Calculated properties

ordered SrNi2Sn1.5Ge0.5 (P-4m2) was studied in r2SCAN, where its nearest neighbours (Ni–Ge) equals 2.52 Å, its nearest neighbours (Ni–Sn) equals 2.52 Å and its nearest neighbours (Sr–Sn) equals 3.37 Å.